Computed values

Compound  Space group  Functional  ΔE_f [eV per atom]
SnThSe3  #11  MS1  -1.2